DFT results

PBEsol+DMFT run on MnCN2 (manganese carbodiimide) in #166, substitutional sulfur on the nitrogen site, 1 of 16 replaced finished: maximum PM-phase persistent d-shell moment = 4.778 μB, instantaneous d-shell moment (maximum over sites) = 4.801 μB
PBEsol+DMFT run on Ru9Ir5 in P3m1, Co substituting for Ru (site 4 of 9), 11.1% Co finished: maximum PM-phase persistent d-shell moment = 0.725 μB, instantaneous d-shell moment (maximum over sites) = 1.666 μB
PBEsol+DMFT run on Cu2FeGeSe4 in #42, substitutional aluminum on the germanium site, 1 of 4 replaced finished: maximum PM-phase persistent d-shell moment = 3.106 μB, instantaneous d-shell moment (maximum over sites) = 3.206 μB
PBEsol+DMFT run on Zr2Ta3Fe in #166 finished: maximum PM-phase persistent d-shell moment = 0.000 μB, instantaneous d-shell moment (maximum over sites) = 1.768 μB, quasiparticle mass enhancement 1/Z = 1.036
PBEsol+DMFT run on TaMn2S6 in #12, freestanding sheet, number of layers: 2 finished: maximum PM-phase persistent d-shell moment = 2.697 μB, instantaneous d-shell moment (maximum over sites) = 3.019 μB
PBEsol+DMFT run on antiperovskite tetracobalt nitride, substitutional tin on the cobalt site (12-fold site), 1 of 32 replaced finished: maximum PM-phase persistent d-shell moment = 1.788 μB, instantaneous d-shell moment (maximum over sites) = 1.939 μB
PBEsol+DMFT run on Fe2Ir in #12 finished: maximum PM-phase persistent d-shell moment = 2.279 μB, instantaneous d-shell moment (maximum over sites) = 2.618 μB
PBEsol+DMFT run on Cs2AgCuBr6 in I4/mmm finished: maximum PM-phase persistent d-shell moment = 0.008 μB, instantaneous d-shell moment (maximum over sites) = 0.304 μB, quasiparticle mass enhancement 1/Z = 1.000